rubidium tin chloride RbSnCl$_3$ (P2$_1$/m), (100)-oriented surface, 11.0 Å thick film
functional: r²SCAN+D3(BJ)-ATM
ionization potential: 6.17 eV

PbHfO3 (R-3), (11-20) surface, 11.0 Å film
functional: GGA-PBEsol
surface energy: 0.77 J/m²

Heusler GaNbNi$_2$ (Fm$\bar{3}$m), (110)-oriented surface, 6.3 Å thick film
functional: MS1
remark: doubtful: it includes the strain energy of another functional's geometry
surface energy: 2.07 J/m²

Ga$_2$S$_2$Te, tellurium-site bismuth (BiTe) in a sheet, sublattice concentration 1/12
functional: SOGGA
remark: doubtful: it includes the strain energy of another functional's geometry
substitution energy: 0.04 eV

Sr3CuPtO6 (C2/c), Nb substituting for Pt, 1 in 4
functional: r²SCAN
remark: not the ground state
lattice constant a: 9.337 Å
lattice constant b: 9.768 Å
lattice constant c: 6.732 Å
mean distance from the doped site to its 6 nearest neighbours: 1.999 Å
change in volume per atom: 0.812 %

scandium indium aluminum nitride Sc$_3$InAl$_2$N$_6$ (Pmmm), neutral interstitial nitrogen (N$_{i}$), 48-atom host supercell
functional: GGA-PBEsol
largest shift of a host atom: 0.728 Å

strontium magnesium tin nitride SrMg$_3$SnN$_4$ (Cm), (010)-oriented surface, 3.4 Å thick film
functional: optPBE-vdW
remark: doubtful: it includes the strain energy of another functional's geometry
surface energy: 1.39 J/m²

TiSn2PtS8 (P2/m), neutral Pt interstitial, 24-atom cell, from the pure elements
functional: r²SCAN+D3(BJ)-ATM+SOC
formation energy: 0.69 eV

Cd5ZnS4Se2 (Cm), neutral Cd vacancy (site 4 of 5), 24-atom cell
functional: GGA-PBEsol
remark: doubtful: the moment doesn't fit the electron count, so bands are partly filled on this k-mesh
net spin moment of the cell: 0.517 μB
largest spin moment on one atom: 0.132 μB

ordered CdS0.25Se0.25Te0.5 (#38), neutral antisite tellurium on the sulfur sublattice (Te_{S}), simulation box of 32 atoms
functional: r²SCAN
mean outward shift of the defect site's first shell of neighbours: 0.221 Å
largest shift of a host atom: 0.242 Å

2H-MoTe$_2$ (P6$_3$/mmc), molybdenum-site potassium (KMo), sublattice concentration 1/8
functional: HSE
remark: doubtful: it includes the strain energy of another functional's geometry
substitution energy: 4.19 eV

BCo$_6$PbSn (F$\bar{4}$3m)
functional: MACE-MPA-0 (machine-learned potential)
bulk modulus: 165 GPa

zirconium titanium molybdenum nitride Zr$_3$TiMo$_2$N$_6$ (C2/m), (100)-oriented surface, 15.5 Å thick film
functional: HSE
calculated band gap: 0.00 eV

calcium yttrium zirconium oxide CaY$_2$ZrO$_6$ (R3), yttrium-site lutetium (LuY) (site 2 of 2), sublattice concentration 1/8
functional: GGA-PBEsol
substitution energy: 0.16 eV

Sr$_2$AgGa intermetallic (Amm2), (010)-oriented surface, 9.1 Å thick film
functional: r²SCAN
mean distance to the nearest neighbour: 2.917 Å
distance between the film's outermost nuclei: 6.966 Å
shortest distance between two atoms: 2.563 Å

YRh$_2$Sn intermetallic (P6$_3$/mmc)
functional: r²SCAN+SOC
density of states within about 0.4 eV of the Fermi level: 0.709 states/eV per atom

PtAl$_3$InGa intermetallic (I2$_1$2$_1$2$_1$)
functional: MACE-MPA-0 (machine-learned potential)
formation energy: -0.38 eV per atom

LiInSe2 (R-3m), (10-10) surface, 11.2 Å film
functional: HISS
remark: doubtful: it includes the strain energy of another functional's geometry
surface energy: 0.91 J/m²

Al$_3$AsGa$_2$Sb$_4$ (Cm), (010)-oriented surface, 8.6 Å thick film
functional: HSE
calculated band gap: 1.38 eV

F$_5$H$_2$K$_2$MnO (P2$_1$/m), neutral vacant fluorine site (VF) (next to 1 H and 1 Mn), 44-atom host supercell
functional: GGA-PBEsol
remark: not the ground state
mean outward shift of the defect site's first shell of neighbours: 0.167 Å
largest shift of a host atom: 0.618 Å

iron silicide FeSi$_2$, (110) thin film, thickness ≈ 8 Å, Mn substituted for the outermost Fe
functional: GGA-PBEsol
remark: doubtful
mean distance to the nearest neighbour: 2.349 Å
height between the outermost atoms: 6.352 Å
distance from a replaced site to the nearest atom of the rest of the film: 2.413 Å

bridgmanite (MgO$_3$Si), magnesium-site tungsten (WMg), sublattice concentration 1/8
functional: r²SCAN+D3(BJ)
net spin moment of the cell: 2 μB
largest spin moment on one atom: 1.082 μB

FFeO$_3$Sr$_2$ (I4mm), neutral vacant strontium site (VSr) (next to 4 F and 5 O), 28-atom host supercell
functional: HSE
mean outward shift of the defect site's first shell of neighbours: 0.174 Å
largest shift of a host atom: 0.281 Å

SrAgCu2 (R3m), (11-20) surface, 6.4 Å film
functional: DFT-LDA
density of states within about 0.2 eV of the Fermi level: 0.416 states/eV per atom